Simulation summary

[DFT (PBEsol)] ordered Sc0.6In0.4N in R-3m, Sn substituting for In (Sn(In)), 1 out of 6 (remark: doubtful): substitution energy = 0.6 eV
[DFT (PBE)] B2 FeCo in Pm-3m, (110) face, d_slab = 12.1 Å: avg. NN distance rNN = 2.429 Å, separation of the film's two opposite outermost atomic planes = 10.10 Å, shortest nearest-neighbor distance = 2.363 Å
[PET-OMat-S (machine-learned potential)] Pt3S2Se4 in C2/m, neutral S-on-Pt antisite (S(Pt)) (site 2 of 2), pure-element reservoirs, 27-atom supercell (remark: doubtful: it includes the strain energy of another functional's geometry): formation energy E_f = 2.2 eV
[rev-vdW-DF2] TiWSiGe in Pmm2: density of electronic states g(E) within roughly 0.4 eV on either side of the Fermi level = 0.474 states/eV per atom
[r²SCAN+D3(BJ)] AuBr in P42/ncm: harmonic average of the effective mass of holes over crystal directions = 0.696 m₀
[PET-OMAD-S (machine-learned potential)] 4H-PbI2 in P63mc (remark: doubtful: it includes the strain energy of another functional's geometry): formation energy per atom = -0.8 eV/atom; vs experiment: PbI2 (P-3m1): formation enthalpy = -175.48 kJ/mol, or -0.60624 eV/atom (298 K)
[DFT (PBE)] InBiAsSb in R3m, (11-20) face, d_slab = 4.1 Å: ionisation energy = 4.2 eV
[PBE+D3(BJ)] GaAl4Sb5 in R3m, (11-20) surface, 4.3 Å film (remark: doubtful: it includes the strain energy of another functional's geometry): surface energy σ = 0.6 J/m²
[PBE+D3] ordered In0.6Al0.4P in Imm2, neutral Al vacancy (V(Al)), pure-element reservoirs, 30-atom supercell (remark: doubtful: it includes the strain energy of another functional's geometry): formation energy E_f = 4.9 eV
[AM05] ZnCo3Si5 in P3m1: density of electronic states g(E) within roughly 0.4 eV on either side of the Fermi level = 0.489 states/eV per atom
[DFT (PBE)] ZnBeO2 in I-42d, (110) face, d_slab = 6.1 Å: surface energy σ = 1.0 J/m²
[rev-vdW-DF2] PdTiSi2 in P2_1/m, (010) face, d_slab = 7.0 Å (remark: doubtful: it includes the strain energy of another functional's geometry): surface energy σ = 1.6 J/m²
[DFT (PBE)] MnP-type IrSi in Pnma, (100) surface, 11.1 Å film: density of electronic states g(E) within roughly 0.2 eV on either side of the Fermi level = 0.636 states/eV per atom
[PET-OMat-S (machine-learned potential)] Cs2Sn4Cl5Br5 in Cm: V/N = 36 Å^3/atom
[DFT (PBE)] TaC, (110) film, about 10 Å thick, with V for the outermost Ta: theoretical band gap = 0.0 eV
[PW91] La2SrP2Cl2 in Cc, neutral La vacancy (V(La)) (site 2 of 2), pure-element reservoirs, 28-atom supercell (remark: doubtful: it includes the strain energy of another functional's geometry): formation energy E_f = 3.9 eV
[SCAN] HfTe2 in P-3m1: density of electronic states g(E) within roughly 0.2 eV on either side of the Fermi level = 0.252 states/eV per atom, mean Fermi speed = 4.947 10⁵ m/s
[WC] ordered In0.5Al0.5Sb in P3m1, (11-20) face, d_slab = 8.9 Å: electron affinity (EA) = 3.9 eV
[DFT (PBEsol)] Zn4SeS3 in P-43m: total (electronic + ionic) dielectric constant = 9
[r²SCAN+rVV10+SOC] HfSTe in P3m1, 2D form, layer count 5: density of electronic states g(E) within roughly 0.2 eV on either side of the Fermi level = 0.159 states/eV per atom
[HSE06@PBE] SnO2 in P3_221: theoretical band gap = 3.4 eV; vs experiment: SnO2 (rutile, P42/mnm): band gap = 3.5 eV
[r2SCAN meta-GGA] ZnCd6S7 in P1, neutral interstitial S (S(i)), 28-atom simulation cell: theoretical largest gap near EF = 1.244 eV, theoretical energy of the lowest unoccupied state relative to the highest occupied state = 1.244 eV
[DFT (PBE)] MoSi3C4 in P3m1, neutral Si vacancy (site 1 of 3), 32-atom cell: average outward displacement of the defect's nearest neighbors = 0.223 Å, displacement d_max of the most displaced host atom = 0.269 Å
[PET-MAD-S 1.6 (machine-learned potential)] AlGa2As2Sb in P3m1 (remark: without LO-TO splitting): highest Γ-point phonon frequency = 363 cm⁻¹